Computed values

a-HfO$_{2}$ with a surface OH coverage of 6.7 per nm², reaction [C6H5S]* + HfCp(NMe2)3 → NMe2* + [C6H5S]Hf(C5H5)(NMe2)2 (HfCp(NMe2)3 = (cyclopentadienyl)tris(dimethylamido)hafnium) at a full inhibitor layer of benzenethiol (bound by PhSH + OH* → C6H5S* + H2O; 4.2 per nm²), 1.19 nm² cell; HSE06-D3(BJ)//r2SCAN+rVV10 (remark: not checked against measurements; a higher saddle may lie on the way; from a constrained structure, not a true saddle; one patch of a glass that a learned potential made); E$_{TS}$ relative to the separated reactants: 2.49 eV; energy barrier with respect to the adsorbed state: 3.38 eV
clean W(110) surface, reaction Mo(NtBu)2(NMe2)2 → Mo(NtBu)2(NMe2)* + NMe2* (Mo(NtBu)2(NMe2)2 = bis(tert-butylimido)bis(dimethylamido)molybdenum) at a full inhibitor layer of (dimethylamino)trimethylsilane (bound by SiMe3(NMe2) → SiC5H14N* + ½ H2; 2.0 per nm²), 1.48 nm² cell; optB88-vdW//r2SCAN+rVV10 (remark: not checked against measurements; an unconfirmed saddle; the inhibitors move aside, over an unknown barrier); E$_{TS}$ relative to the separated reactants: 1.65 eV; ΔE‡ shift of the TS level by the inhibitor (inhibited − uninhibited, best site on each): 6.44 eV
a-Al$_{2}$O$_{3}$ with a surface OH coverage of 7.2 per nm², reaction O-H* + MoO2Cl2 → O-MoO2Cl* + HCl at a full inhibitor layer of pyridine (bound by pyridine → pyridine*; 0.9 per nm²), 1.11 nm² cell; rev-vdW-DF2//r2SCAN+rVV10 (remark: not checked against measurements; one patch of a glass that a learned potential made; the slab has a lower form); E$_{TS}$ relative to the separated reactants: -0.75 eV; energy barrier with respect to the adsorbed state: 0.73 eV; reaction energy from the separated reactants to the separated products: -0.92 eV
amorphous SiO2 with 4.1 OH per nm², reaction Ru(tmm)(CO)3 → Ru(tmm)(CO)2* + CO (Ru(tmm)(CO)3 = tricarbonyl(trimethylenemethane)ruthenium) at a full inhibitor layer of pivalic acid (bound by tBuCOOH + OH* → C5H9O2* + H2O; 2.8 per nm²), less one molecule per cell,, 1.45 nm² cell; HSE06-D3(BJ)//r2SCAN+rVV10 (remark: not checked against measurements; one patch of a glass that a learned potential made; the slab has a lower form); E$_{TS}$ relative to the separated reactants: 1.20 eV; energy barrier with respect to the adsorbed state: 1.96 eV; ΔE‡ shift of the TS level by the inhibitor (inhibited − uninhibited, best site on each): 0.26 eV; E(adsorbed products) − E(separated reactants): 0.76 eV; reaction energy from the separated reactants to the separated products: 1.07 eV
amorphous Si3N4 with 4.3 NH2 and 4.3 NH per nm², reaction N-H* + RuCp2 → N-Ru(C5H5)* + CpH (RuCp2 = bis(cyclopentadienyl)ruthenium) at a full inhibitor layer of acetylacetone (enol) (bound by Hacac + NH2* → C5H7O2* + NH3; 3.4 per nm²), 1.16 nm² cell; ωB97M-V//r2SCAN+rVV10 (remark: not checked against measurements; from a constrained structure, not a true saddle; its edge-sharing tetrahedra may be unusually reactive; one patch of a glass that a learned potential made; the slab has a lower form); E$_{TS}$ relative to the separated reactants: 5.85 eV; energy barrier with respect to the adsorbed state: 6.58 eV; ΔE‡ shift of the TS level by the inhibitor (inhibited − uninhibited, best site on each): 3.73 eV
pristine (100) surface of TiN, reaction MoO2Cl2 → MoO2Cl* + Cl* at a full inhibitor layer of aniline (bound by aniline → C6H6N* + ½ H2; 4.5 per nm²), less one molecule per cell,, 1.78 nm² cell; rev-vdW-DF2//r2SCAN+rVV10 (remark: not checked against measurements); E$_{TS}$ relative to the separated reactants: -2.74 eV; energy barrier with respect to the adsorbed state: 0.72 eV; ΔE‡ shift of the TS level by the inhibitor (inhibited − uninhibited, best site on each): 0.51 eV; E(adsorbed products) − E(separated reactants): -2.74 eV
amorphous-phase ZrO$_{2}$, reaction Zr-O + H2 → Zr-H + H-O of one molecule with one Zr-O bond, mean over 3 typical bonds; PBE0-D3(BJ) on r2SCAN+rVV10 geometries (remark: barely checked against measurements; a learned potential made the glass; probably about 0.2 eV too low, to judge by coupled cluster on molecules; the search is unsure in glasses with a metal; at some sites the attacked bond doesn't fully break); E(TS) − E(free molecule) − E(empty glass): 2.10 eV
clean Ru(0001) surface, reaction [CHO2]* + HfCp(NMe2)3 → NMe2* + [CHO2]Hf(C5H5)(NMe2)2* (HfCp(NMe2)3 = (cyclopentadienyl)tris(dimethylamido)hafnium) at a full inhibitor layer of HCOOH (bound by HCOOH → CHO2* + ½ H2; 7.6 per nm²), less one molecule per cell,, 1.57 nm² cell; rev-vdW-DF2//r2SCAN+rVV10 (remark: not checked against measurements); E$_{TS}$ relative to the separated reactants: 1.63 eV; energy barrier with respect to the adsorbed state: 2.51 eV; E(adsorbed products) − E(separated reactants): -0.44 eV
clean Cu(111) surface, reaction RuCp2 → C10H9Ru* + H* (by C-H scission; RuCp2 = bis(cyclopentadienyl)ruthenium) at a full inhibitor layer of 3-hexyne (bound by hexyne → C6H9* + ½ H2; 2.7 per nm²), less one molecule per cell,, 1.48 nm² cell; r2SCAN+rVV10 (remark: not checked against measurements; an unconfirmed saddle; the inhibitors move aside, over an unknown barrier); E$_{TS}$ relative to the separated reactants: 0.43 eV; energy barrier with respect to the adsorbed state: 1.33 eV; ΔE‡ shift of the TS level by the inhibitor (inhibited − uninhibited, best site on each): 0.21 eV
amorphous-phase Y$_{2}$Si$_{2}$O$_{7}$, reaction Si-O + H2O → Si-OH + H-O of one molecule with one Si-O bond, at one 1.64 Å bond picked as typical, with the attacked Si bonded to 4 O, and the leaving O to 1 Si and 2 Y at angles of 97° and 124° to the bond; PBE0-D3(BJ) on r2SCAN+rVV10 geometries (remark: barely checked against measurements; a learned potential made the glass; other bonds change too; probably about 0.2 eV too low, to judge by coupled cluster on molecules; the search is unsure in glasses with a metal; the highest of 2 saddles; a higher saddle may lie on the way); E(TS) − E(free molecule) − E(empty glass): 1.59 eV